Computed values

Within r²SCAN shifted to the HSE06 gap, Sr2TiO(PO4)2 in Cc is found to have a lowest photon energy with direct absorption coefficient α_dir ≥ 1 μm⁻¹ of 4.55 eV, a computed absorption onset relative to the band gap of 0.02 eV, a lowest photon energy with direct absorption coefficient α_dir ≥ 10 μm⁻¹ of 4.88 eV, a coefficient of direct absorption for 589 nm light of 0.00 per μm and a limiting efficiency of a 0.5-micrometre-thick solar cell based on the direct absorption spectrum of 0.0 %. Within GW (G0W0 from r²SCAN), cubic F6HfPd in #225 is found to have a computed direct band gap of 6.13 eV, a QP renormalization factor Z_VBM of 0.76 and a CBM quasiparticle weight Z of 0.73. H4N2SO2 in Fdd2 was studied in r²SCAN+rVV10, where its C44 equals 12.5 GPa, its C55 equals 11.9 GPa and its C66 equals 15.7 GPa. orthorhombic K2PtTe2 in #71 was studied in r²SCAN+rVV10, where its hole effective mass along the a axis equals 0.98 m0, its hole effective mass along b equals 1.2 m0 and its c-axis hole mass m_h,c equals 3.8 m0.